Calculated properties

crystal	space group	method	remark	result
Na₂Ga₂As₃	P2₁/c, No. 14	r2SCAN meta-GGA	-	E above hull 0.0 meV/atom; E_coh per atom 2.88 eV per atom; crystal density 4.28 g cm⁻³
La₆Ga₂ON	Fm3̄m, No. 225	r²SCAN+rVV10	-	atomic volume 25.2 Å3/atom
CrTiVSe₄	Cm, No. 8	r2SCAN meta-GGA	-	EFG tensor eigenvalue V_zz for Cr 0.66 ×10²¹ V/m²; EFG asymmetry parameter η at the Cr site 0.72; magnitude of C_Q(Cr) 2.40 MHz; highest ν_NQR(Cr) 1.30 MHz; EFG tensor eigenvalue V_zz for Ti -4.53 ×10²¹ V/m²; EFG asymmetry parameter η at the Ti site 0.46
KVO₂Cl	P2₁/m, No. 11	HSE06 hybrid DFT	-	calculated band gap E_g 3.52 eV
Ti4CoZn	P4/mmm	r²SCAN+SOC	-	orbital contribution to the Co magnetic moment with spins oriented along the c axis 0.036 μB; Co orbital magnetic moment (spin quantization axis along a) 0.038 μB
NbNiAuAl	P4mm	r2SCAN meta-GGA	-	EFG tensor eigenvalue V_zz for Nb 1.67 ×10²¹ V/m²; EFG asymmetry parameter η at the Nb site 0.00; magnitude of C_Q(Nb) 12.9 MHz; highest ν_NQR(Nb) 2.16 MHz; EFG tensor eigenvalue V_zz for Ni 0.78 ×10²¹ V/m²; EFG asymmetry parameter η at the Ni site 0.00
CuPd2O4	Fd-3m	r²SCAN+U	-	ε_1 at 633 nm 4.8; dielectric loss factor ε″ at 633 nm wavelength 23
Ni₂BiS	Pmma, No. 51	r²SCAN+rVV10	elastically unstable	single-crystal elastic constant C11 118 GPa; single-crystal elastic constant C12 46.2 GPa; single-crystal elastic constant C13 21.1 GPa; single-crystal elastic constant C22 151 GPa; single-crystal elastic constant C23 31.7 GPa; single-crystal elastic constant C33 49.1 GPa
Ca2CeCl8	C2/m	r²SCAN+rVV10 shifted to the HSE06 gap	-	refractive index along the b axis at 589 nm 1.90; refractive index at 589 nm at 32° to the c axis 1.98; n (λ = 589 nm, E at 14° to a) 2.04
BaPb₂Te₃	Immm, No. 71	r²SCAN+rVV10	-	nearest-neighbour Pb–Te distance 3.23 Å; nearest-neighbour Ba–Te distance 3.34 Å
C6H11O5N	P1	r²SCAN+rVV10	-	effective mass of electrons at an angle of 17° to [11̄0] 3.5 mₑ; effective mass of electrons at an angle of 12° to [101̄] 6.0 mₑ; effective mass of electrons at an angle of 16° to [111] 17 mₑ
KNa₂POS₃	Cm, No. 8	r2SCAN meta-GGA	-	calculated E_g (direct) 3.63 eV